Calculated properties

| Formula | Space group | Case | Method | Remark | Surface energy [J/m²] |
|---|---|---|---|---|---|
| CuNSr (102) surface | P42/mmc | - | r2SCAN | - | 1.14 |
| OZr3 (0001) surface | P63/mcm | - | r2SCAN | - | 1.80 |
| AlFeH6Li (10-10) surface | P312 | spin polarisation off | r2SCAN | may be polar | 0.42 |
| As2S2Te (130) surface | Cm | - | r²SCAN+rVV10 | - | 0.34 |